Computed values

Task: estimate the SevenNet-0+D3(BJ) (machine-learned potential) result for a 2D form of Hf2SnSSe5 [Cm] (1 layer).
Answer: energy of cleavage 0.38 J/m2

Task: estimate the r2SCAN meta-GGA result for FeIr2 [P21/m].
Answer: density of electronic states g(E) within roughly 0.4 eV on either side of the Fermi level 0.815 states/eV per atom and largest atomic spin magnetic moment 2.965 μ_B

Task: estimate the r2SCAN meta-GGA result for Mo substituting for Nb (site 1 of 6) in Nb4AsP3 [Pmm2] (1 in 16).
Answer: substitutional energy 0.84 eV

Task: estimate the r2SCAN meta-GGA result for the ZnVO3(001) surface [Pnma] (10.1 Å film).
Answer: ⟨dNN⟩ 1.865 Å, film thickness (nucleus to nucleus) 9.314 Å and minimum interatomic distance 1.668 Å

Q: What does HSE06 hybrid DFT give for the C_N defect (site 2 of 6) in Zr4TiNbN6 [P3m1] (1 in 24) (remark: doubtful: it includes the strain energy of another functional's geometry)?
A: The substitutional energy is 1.25 eV.

Task: estimate the PET-OMAD-S (machine-learned potential) result for a neutral Zn interstitial in Zr4ZnN3 [P63/mmc] (48-atom cell, from the pure elements).
Answer: formation energy -0.82 eV

Q: What does SG4 give for a neutral Au-on-Cu antisite in AuCu2Sn3 [P63/mmc] (36-atom cell)?
A: The density of electronic states g(E) within roughly 0.4 eV on either side of the Fermi level is 0.318 states/eV per atom.

Q: What does HSE06 hybrid DFT give for the Y3Ag8(110) surface [C2/m] (7.6 Å film)?
A: The calculated electronic band gap is 0.00 eV.

Task: estimate the vdW-DF3-opt2 result for Mg2Cd2SeTe3 [Pm].
Answer: hole conductivity effective mass (directional harmonic mean) 0.350 m₀

Q: What does DFT (PBEsol) give for a neutral W vacancy (site 2 of 2) in VW2TaS8 [P3m1] (36-atom cell)?
A: The density of electronic states g(E) within roughly 0.4 eV on either side of the Fermi level is 0.346 states/eV per atom, the spin polarization ratio near the Fermi energy is -12.21 % and the largest atomic spin magnetic moment is 1.067 μ_B.

Q: What does N12 give for the neutral V_Se defect (site 4 of 4) in Zn3SSe2 [Cm] (36-atom cell, from the pure elements) (remark: doubtful: it includes the strain energy of another functional's geometry)?
A: The formation energy is 3.62 eV.

Q: What does HSE06 hybrid DFT give for the (11-20) surface of YSc2Pd4Zn [R-3m] (11.4 Å film)?
A: The work function is 3.55 eV.

Task: estimate the r2SCAN+D3(BJ)-ATM result for the MgCuAs(11-20) surface [P3m1] (8.2 Å film).
Answer: electron affinity (EA) 4.02 eV

Task: estimate the HSE06 hybrid DFT result for the Fe3Pd5(110) surface [P4/mmm] (5.7 Å film) (remark: doubtful).
Answer: work function 4.40 eV

Q: What does r2SCAN meta-GGA give for tetragonal CsSrCl3?
A: The formation enthalpy is -2.62 eV atom⁻¹.

Task: estimate the r2SCAN meta-GGA result for the neutral V_Mn defect in Cr5MnSi2 [P-4m2] (32-atom cell, from the pure elements).
Answer: formation energy 2.01 eV

Task: estimate the B1WC result for In substituting for Pb (site 1 of 2) in Pb3SnO6 [R-3] (8.33% In).
Answer: calculated largest eigenvalue gap in the neighborhood of the Fermi level 1.379 eV and largest atomic spin magnetic moment 0.091 μ_B

Q: What does r2SCAN meta-GGA give for a neutral Sb vacancy in Ti5In2Sb [I4/mmm] (32-atom cell)?
A: The average displacement of first-nearest-neighbor atoms away from the defect site is 0.004 Å and the largest displacement of a host atom is 0.037 Å.

Q: What does HISS give for the (001) surface of ZrIr2 [I41/amd] (18.5 Å film) (remark: doubtful: it includes the strain energy of another functional's geometry)?
A: The surface energy per unit area is 2.88 J/m2.

Task: estimate the DFT (PBEsol) result for BaGaAlSeS3 [Aem2].
Answer: atomic volume 25.7 Å3/atom

Task: estimate the TPSS result for the P_S defect (site 4 of 4) in Pb6S4SeTe [Cm] (1 in 12).
Answer: calculated largest eigenvalue gap in the neighborhood of the Fermi level 0.953 eV and calculated E_gap (HOMO-LUMO) 0.000 eV

Task: estimate the r2SCAN+rVV10 result for Na3CoO2 [P42/mnm].
Answer: largest atomic spin magnetic moment 1.757 μ_B

Q: What does r2SCAN meta-GGA give for S substituting for N (next to 3 Nb and 3 Ti) in ZrTiNb2N4 [P3m1] (1 in 16)?
A: The substitutional energy is 2.35 eV.

Task: estimate the DFT (PBEsol) result for Ti4TaAl5 [P2/m].
Answer: density of electronic states g(E) within roughly 0.4 eV on either side of the Fermi level 0.792 states/eV per atom

Q: What does HISS give for the (001) surface of Pt2Cu3 [P42/m] (7.6 Å film)?
A: The density of electronic states g(E) within roughly 0.2 eV on either side of the Fermi level is 0.287 states/eV per atom.

Q: What does DFT-LDA give for Sn6GaBi [P4/mmm]?
A: The density of electronic states g(E) within roughly 0.4 eV on either side of the Fermi level is 0.562 states/eV per atom.

Q: What does DFT (PBEsol) give for the (10-11) surface of CaHfO3 [R-3] (9.1 Å film)?
A: The ionisation energy is 5.21 eV.

Q: What does HSE06+D3(BJ) give for a 2D form of PtNb2S4Se2 [C2/m] (2 layers)?
A: The work function is 5.42 eV.

Task: estimate the r2SCAN+D3(BJ) result for the neutral Si_Al defect in YAlSi [I41md] (30-atom cell).
Answer: density of electronic states g(E) within roughly 0.4 eV on either side of the Fermi level 0.290 states/eV per atom

Task: estimate the r2SCAN+SOC result for the TiMo3(110) surface [Fm-3m] (4.4 Å film) (remark: doubtful).
Answer: density of electronic states g(E) within roughly 0.2 eV on either side of the Fermi level 1.051 states/eV per atom

Task: estimate the DFT (PBEsol) result for Zr2TiPd4Sb4 [I-42m].
Answer: formation enthalpy -0.71 eV atom⁻¹

Q: What does optPBE-vdW give for NaAgGa2S4 [I-4]?
A: The calculated largest eigenvalue gap in the neighborhood of the Fermi level is 1.762 eV and the calculated E_gap (HOMO-LUMO) is 1.762 eV.